Task: estimate the HISS result for Au2RbCsTe2Se4 in C2 (under uniaxial strain of -0.5% in the [100] direction).
Answer: calculated band gap 2.02 eV

Task: estimate the optB86b-vdW result for PbTl2Cl6 in P-3m1 (remark: doubtful: it relaxed to a cell whose proportions differ from the given one's by over 8%).
Answer: electron effective mass m* 0.54 m₀

Q: What does r²SCAN give for PtCo2Fe in P4/mmm?
A: The calculated band gap is 0.00 eV.

Task: estimate the r²SCAN result for Mg2BiAsO6 in Cmcm.
Answer: formation energy per atom -2.08 eV per atom

Q: What does PBEsol give for Al2AgCuTe4 in I-4?
A: The shear modulus (VRH average) is 21.24 GPa, the Hill Young's modulus E_H is 56.32 GPa, the highest Γ-point phonon frequency of the simulation cell is 317.1 1/cm, the mixing energy relative to AgAlTe2 and CuAlTe2 in the I-42d structure is 4.805 meV atom⁻¹, the Poisson's ratio (Hill) is 0.326 and the longitudinal acoustic velocity (polycrystalline average) is 3.906 km s⁻¹.

Task: estimate the HSE06 result for AlGaBaSe4 in P4/nbm (under biaxial strain of +1.5% in the (001) plane, other dimensions fixed) (remark: without LO-TO splitting).
Answer: top zone-centre optical mode 401 1/cm

Task: estimate the MACE-MPA-0 (machine-learned potential) result for TiHfBS in P-3m1.
Answer: lowest zone-center optical phonon frequency (negative if imaginary) 92.97 1/cm

Task: estimate the r²SCAN result for GaAlK2Se4 in I-4.
Answer: static relative permittivity 9.4

Q: What does r2SCAN+SOC give for WTi2 in Cmcm?
A: The calculated band gap is 0.00 eV.

Task: estimate the r2SCAN+rVV10 result for ScSnSbTe4 in R3m.
Answer: average volume per atom 31.4 Å^3/atom

Task: estimate the r²SCAN result for Zn3CdSeTeS2 in Pmm2 (remark: doubtful).
Answer: static relative permittivity 9.8

Task: estimate the HSE06 result for CuHg5 in P4/mmm.
Answer: average volume per atom 22.4 Å^3/atom

Task: estimate the PBEsol result for Ta2BaO6 in C2/m.
Answer: aggregate shear-wave velocity V_S 2.502 km s⁻¹ and θ_D from elastic constants 333.4 K

Q: What does r²SCAN give for HfTe4 in P4/mcc (remark: without LO-TO splitting)?
A: The top zone-centre optical mode is 166 1/cm.

Q: What does CHGNet 0.3.0 (machine-learned potential) give for L12 Mn3Ge?
A: The average volume per atom is 12.2 Å^3/atom.

Task: estimate the PET-OMat-S (machine-learned potential) result for SnSi3Ge6 in Cm (at p = 2 GPa).
Answer: average volume per atom 23.1 Å^3/atom

Task: estimate the PBEsol result for BNbO4 in I-4.
Answer: bulk elastic modulus 124 GPa

Task: estimate the r²SCAN result for Rh2HgO4 in Fd-3m.
Answer: average volume per atom 12.4 Å^3/atom

Task: estimate the LDA result for InPdPtZr in F-43m.
Answer: mean density of states in a window of roughly ±0.2 eV centred on E_F 0.612 states/eV per atom and average v_F 4.456 10⁵ m/s

Task: estimate the mBEEF result for Cu4AlTa in F-43m.
Answer: mean density of states in a window of roughly ±0.2 eV centred on E_F 0.835 states/eV per atom

Q: What does r²SCAN give for YSi in P21/m?
A: The mean density of states in a window of roughly ±0.4 eV centred on E_F is 0.491 states/eV per atom.

Task: estimate the GW (G₀W₀@r2SCAN) result for Zn2CdMg2Se5 in R3m (under biaxial strain of +1.5% in the (0001) plane, other dimensions fixed).
Answer: calculated band gap 2.37 eV

Task: estimate the LDA result for Pt2TaSSe5 in P3m1.
Answer: mean density of states in a window of roughly ±0.2 eV centred on E_F 0.277 states/eV per atom

Q: What does optPBE-vdW give for TaNbCo4Al6 in I4/mmm?
A: The average volume per atom is 13.4 Å^3/atom.